Simulation summary

Compound & Space group & System & Method & Result \\
\hline
Si3CSn2 & Cm & - & MS-B86bl & density of states within about 0.4 eV of the Fermi level 0.075 states/eV per atom \\
TiAu2Cu & P4/mmm & Pd substituting for Au, 1 in 16 & BEEF-vdW & density of states within about 0.4 eV of the Fermi level 0.658 states/eV per atom; spin polarisation near the Fermi level 10.51 %; net spin moment of the cell 6.14 μB; largest spin moment on one atom 0.612 μB \\